Crystal & Symmetry & System & Functional & Remark & Result \\
\hline
tetragonal Cd$_{5}$S$_{4}$Se(100) slab & I$\bar{4}$, no. 82 & 4.6 Å film & hybrid DFT (HSE06) & - & avg. NN distance r$_{NN}$ 2.421 angstrom; distance between the top and bottom atomic planes of the slab 3.919 angstrom; shortest interatomic contact 2.352 angstrom \\
tetragonal Ca$_{2}$PdIn(110) slab & P4/mmm, no. 123 & 7.4 Å film & DFT (r2SCAN) & - & avg. NN distance r$_{NN}$ 3.068 angstrom; distance between the top and bottom atomic planes of the slab 5.219 angstrom; shortest interatomic contact 2.863 angstrom \\
orthorhombic InGaNAs(110) slab & Pmc2$_{1}$, no. 26 & 9.9 Å film & DFT (r2SCAN) & - & avg. NN distance r$_{NN}$ 2.098 angstrom; distance between the top and bottom atomic planes of the slab 8.734 angstrom; shortest interatomic contact 1.824 angstrom \\
monoclinic Ga$_{2}$Ge$_{2}$O$_{7}$(010) slab & C2/m, no. 12 & 12.8 Å film & hybrid DFT (HSE06) & - & avg. NN distance r$_{NN}$ 1.778 angstrom; distance between the top and bottom atomic planes of the slab 11.64 angstrom; shortest interatomic contact 1.721 angstrom \\
monoclinic MnGa$_{2}$O$_{4}$(110) slab & C2/m, no. 12 & 14.3 Å film & hybrid DFT (HSE06) & not the ground state & avg. NN distance r$_{NN}$ 1.895 angstrom; distance between the top and bottom atomic planes of the slab 13.19 angstrom; shortest interatomic contact 1.788 angstrom \\
NbMo2 & I4/mmm & (110) surface, 11.2 Å film & DFT (r2SCAN) & - & avg. NN distance r$_{NN}$ 2.683 angstrom; distance between the top and bottom atomic planes of the slab 9.045 angstrom; shortest interatomic contact 2.626 angstrom \\
tetragonal NbW$_{5}$Mo$_{4}$(110) slab & P4/mmm, no. 123 & 4.5 Å film & DFT (r2SCAN) & - & avg. NN distance r$_{NN}$ 2.563 angstrom; distance between the top and bottom atomic planes of the slab 2.352 angstrom; shortest interatomic contact 2.534 angstrom \\
cubic TiPdNiGa(110) slab & F$\bar{4}$3m, no. 216 & 6.4 Å film & DFT (r2SCAN) & - & avg. NN distance r$_{NN}$ 2.529 angstrom; distance between the top and bottom atomic planes of the slab 4.291 angstrom; shortest interatomic contact 2.447 angstrom \\
HfTa2Mn3 & P4/mmm & (110) surface, 4.3 Å film & DFT (r2SCAN) & - & avg. NN distance r$_{NN}$ 2.551 angstrom; distance between the top and bottom atomic planes of the slab 2.413 angstrom; shortest interatomic contact 2.510 angstrom \\
rhombohedral Fe$_{7}$Pt$_{6}$(10$\bar{1}$1) slab & R$\bar{3}$m, no. 166 & 8.1 Å film & DFT-PBEsol & - & avg. NN distance r$_{NN}$ 2.476 angstrom; distance between the top and bottom atomic planes of the slab 7.495 angstrom; shortest interatomic contact 2.319 angstrom \\
tetragonal KMoPO$_{5}$Cl(100) slab & P4/nmm, no. 129 & 12.9 Å film & hybrid DFT (HSE06) & - & avg. NN distance r$_{NN}$ 1.801 angstrom; distance between the top and bottom atomic planes of the slab 12.01 angstrom; shortest interatomic contact 1.477 angstrom \\
trigonal Pb$_{2}$SnS$_{2}$Te(11$\bar{2}$0) slab & P$\bar{3}$m1, no. 164 & 6.4 Å film & DFT (r2SCAN) & - & avg. NN distance r$_{NN}$ 2.817 angstrom; distance between the top and bottom atomic planes of the slab 4.784 angstrom; shortest interatomic contact 2.590 angstrom \\
Mg2Pb3S3Se2 & R-3m & (11-20) surface, 8.0 Å film & hybrid DFT (HSE06) & - & avg. NN distance r$_{NN}$ 2.589 angstrom; distance between the top and bottom atomic planes of the slab 6.917 angstrom; shortest interatomic contact 2.435 angstrom \\
tetragonal SrLa$_{4}$(110) slab & I4/mmm, no. 139 & 7.8 Å film & DFT (r2SCAN) & - & avg. NN distance r$_{NN}$ 3.532 angstrom; distance between the top and bottom atomic planes of the slab 6.158 angstrom; shortest interatomic contact 3.391 angstrom \\
orthorhombic In$_{5}$N$_{2}$PAs$_{2}$(100) slab & Imm2, no. 44 & 5.9 Å film & DFT (r2SCAN) & - & avg. NN distance r$_{NN}$ 2.306 angstrom; distance between the top and bottom atomic planes of the slab 4.817 angstrom; shortest interatomic contact 2.082 angstrom \\
monoclinic InGa$_{2}$AlO$_{6}$(110) slab & C2/c, no. 15 & 13.0 Å film & hybrid DFT (HSE06) & - & avg. NN distance r$_{NN}$ 1.856 angstrom; distance between the top and bottom atomic planes of the slab 12.79 angstrom; shortest interatomic contact 1.805 angstrom \\
trigonal Y$_{3}$GeTe$_{2}$(10$\bar{1}$0) slab & P$\bar{3}$m1, no. 164 & 11.0 Å film & DFT (r2SCAN) & - & avg. NN distance r$_{NN}$ 2.905 angstrom; distance between the top and bottom atomic planes of the slab 10.05 angstrom; shortest interatomic contact 2.749 angstrom \\
1T-NbTe$_{2}$ & - & two-dimensional crystal, 4 layers & r2SCAN+D3(BJ) & - & avg. NN distance r$_{NN}$ 2.796 angstrom; thickness between the outermost atoms 24.21 angstrom; mean interlayer distance 6.855 angstrom \\
tetragonal Fe$_{3}$B$_{2}$(101) slab & P4/mbm, no. 127 & 5.0 Å film & DFT-PBEsol & - & avg. NN distance r$_{NN}$ 1.953 angstrom; distance between the top and bottom atomic planes of the slab 4.268 angstrom; shortest interatomic contact 1.779 angstrom \\
tetragonal Sr$_{2}$Ca(110) slab & I4/mmm, no. 139 & 5.8 Å film & DFT (r2SCAN) & - & avg. NN distance r$_{NN}$ 3.927 angstrom; distance between the top and bottom atomic planes of the slab 2.977 angstrom; shortest interatomic contact 3.912 angstrom \\
alpha-OsP$_{4}$(010) slab & - & 9.3 Å film & hybrid DFT (HSE06) & - & avg. NN distance r$_{NN}$ 2.202 angstrom; distance between the top and bottom atomic planes of the slab 8.752 angstrom; shortest interatomic contact 2.137 angstrom \\
trigonal Pd$_{3}$AgCu$_{2}$(10$\bar{1}$0) slab & P$\bar{3}$m1, no. 164 & 4.7 Å film & DFT (r2SCAN) & - & avg. NN distance r$_{NN}$ 2.536 angstrom; distance between the top and bottom atomic planes of the slab 3.753 angstrom; shortest interatomic contact 2.458 angstrom \\
orthorhombic MgCd$_{2}$Hg$_{2}$S$_{5}$(100) slab & Imm2, no. 44 & 8.2 Å film & DFT (r2SCAN) & - & avg. NN distance r$_{NN}$ 2.463 angstrom; distance between the top and bottom atomic planes of the slab 6.660 angstrom; shortest interatomic contact 2.389 angstrom \\
CaIn$_{2}$Ir$_{4}$Ge$_{4}$ & - & (001) surface slab, about 13 Å thick (on the ordered crystal's own axes), with Sn for the outermost Ge & DFT-PBEsol & - & avg. NN distance r$_{NN}$ 2.533 angstrom; thickness between the outermost atoms 12.90 angstrom; nearest-neighbor distance between a substituted site and the rest of the film 2.699 angstrom \\